compound  case  functional  remark  D(0 K) [eV]
the gas-phase dissociation MoOCl(NEtMe)⁻ → MoCl(NEtMe)⁻ + O  -  ωB97M-V//ωB97X-D3(BJ)  not checked against measurements; a ground state's spin is unsure  6.80
gas-phase dissociation MoCp(OMe)⁺ → Mo(OMe) + Cp⁺  -  ωB97M-V//ωB97X-D3(BJ)  not checked against measurements  6.52
gas-phase Br⁻ elimination from SeBr(NH2)⁻ (a complex of weakly interacting fragments) to form Se(NH2)  -  ωB97M-V//ωB97X-D3(BJ)  not checked against measurements  0.63
splitting of RuBr2(CO)4⁺ in vacuum into neutral RuBr2(CO)3 and the CO cation  -  ωB97M-V//ωB97X-D3(BJ)  not checked against measurements  6.86
Te(NCO)2⁺ → Te(NCO)⁺ + NCO (gas phase)  -  ωB97M-V//ωB97X-D3(BJ)  not checked against measurements  2.64
gas-phase dissociation HfF4(NCMe)⁺ (rearranged) → HfF4 + MeCN⁺  NCMe: acetonitrile  ωB97M-V//ωB97X-D3(BJ)  not checked against measurements  1.55
gas-phase dissociation i-C3F7OCH3⁻ (in loosely held pieces) → CF3CF(O)CF3 + CH3⁻  parent molecule: heptafluoroisopropyl methyl ether  ωB97M-V//ωB97X-D3(BJ)  not checked against measurements  4.32
the gas-phase dissociation SiH2(iPr)⁺ → SiH(iPr) + H⁺  -  ωB97M-V//ωB97X-D3(BJ)  not checked against measurements  9.36
gas-phase dissociation BCl3(NCMe)⁻ → BCl3⁻ + MeCN  NCMe: acetonitrile  ωB97M-V//ωB97X-D3(BJ)  not checked against measurements  1.20
gas-phase dissociation InMe3(py)⁺ → InMe3⁺ + pyridine  py: pyridine  ωB97M-V//ωB97X-D3(BJ)  not checked against measurements  1.62
gas-phase dissociation SnMe2(OH)⁻ → SnMe(OH) + CH3⁻  -  ωB97M-V//ωB97X-D3(BJ)  not checked against measurements  3.08
the gas-phase dissociation PCl2(OiPr)⁻ → PCl2 + OiPr⁻  -  ωB97M-V//ωB97X-D3(BJ)  not checked against measurements  2.91
gas-phase dissociation Si(CH2SiMe3)F3⁺ → SiF3⁺ + CH2SiMe3  -  ωB97M-V//ωB97X-D3(BJ)  not checked against measurements  3.87
the gas-phase dissociation Mg(SiH3)Cl⁺ → MgCl⁺ + SiH3  -  ωB97M-V//ωB97X-D3(BJ)  not checked against measurements  1.17
gas-phase dissociation SiBr(NMe2)3⁻ → Si(NMe2)3⁻ + Br  -  ωB97M-V//ωB97X-D3(BJ)  not checked against measurements; the ion is at best metastable; a dipole-bound anion wouldn't show in this basis  2.57
gas-phase dissociation InH3(NH3)⁺ (in loosely held pieces) → InH2(NH3) + H⁺  -  ωB97M-V//ωB97X-D3(BJ)  not checked against measurements  8.66
gas-phase dissociation MoO2MeCl⁺ (rearranged) → MoO2Me⁺ + Cl  -  ωB97M-V//ωB97X-D3(BJ)  not checked against measurements  3.82
the gas-phase dissociation MoO2Br⁺ → MoOBr⁺ + O  -  ωB97M-V//ωB97X-D3(BJ)  not checked against measurements; unsure, as CCSD(T) disagrees  4.90
gas-phase dissociation acac⁻ → CH3CCHC(O)CH3 + O⁻  parent molecule: the neutral radical of the acetylacetonato ligand  ωB97M-V//ωB97X-D3(BJ)  not checked against measurements  6.76
gas-phase dissociation Ru(allyl)2(CO)2⁺ → Ru(allyl)(CO)2 + allyl⁺  -  ωB97M-V//ωB97X-D3(BJ)  not checked against measurements  2.88
gas-phase dissociation n-C5H12⁺ → CH3CH2CHCH2CH3⁺ + H  parent molecule: pentane  ωB97M-V//ωB97X-D3(BJ)  not checked against measurements  1.15
CO neutral loss (Ir(SiH3)(CO)3⁻ → Ir(SiH3)(CO)2⁻, gas phase)  -  ωB97M-V//ωB97X-D3(BJ)  not checked against measurements  1.78
the gas-phase dissociation WHCl2⁻ → WCl2⁻ + H  -  ωB97M-V//ωB97X-D3(BJ)  not checked against measurements; a ground state's spin is unsure  2.64
the gas-phase dissociation ZrCl2(NMe2)2⁻ → ZrCl(NMe2)2⁻ + Cl  -  ωB97M-V//ωB97X-D3(BJ)  not checked against measurements  5.39
dissociation of ZrCl3(O2CH)⁻ into ZrCl2(O2CH)⁻ and Cl in the gas phase  -  ωB97M-V//ωB97X-D3(BJ)  not checked against measurements; a ground state's spin is unsure; spin-contaminated  5.08
dissociation of gas-phase IrBr(CO)2⁺ into Ir(CO)2⁺ and Br  -  ωB97M-V//ωB97X-D3(BJ)  not checked against measurements; a ground state's spin is unsure  2.51
gas-phase dissociation Cu(nacnac)(PH3)⁺ → Cu(PH3) + nacnac⁺ (rearranged)  nacnac: N,N'-dimethyl-2,4-pentanediiminato  ωB97M-V//ωB97X-D3(BJ)  not checked against measurements  2.27
the gas-phase dissociation WF6⁻ → WF5 + F⁻  -  ωB97M-V//ωB97X-D3(BJ)  not checked against measurements  4.78
gas-phase dissociation Rh(NMe2)⁻ → Rh + NMe2⁻  -  ωB97M-V//ωB97X-D3(BJ)  not checked against measurements; spin-contaminated; a ground state's spin is unsure; an atom's spin-orbit lowering may be too small  2.45
dissociation of TaOCl2⁻ into TaCl2⁻ and O in the gas phase  -  ωB97M-V//ωB97X-D3(BJ)  not checked against measurements; a ground state's spin is unsure  8.29
dissociation of MoH2F⁻ into MoHF⁻ and H in the gas phase  -  ωB97M-V//ωB97X-D3(BJ)  not checked against measurements  2.79
unimolecular decomposition YBr3⁻ → Br⁻ + YBr2 in vacuum  -  ωB97M-V//ωB97X-D3(BJ)  not checked against measurements  3.00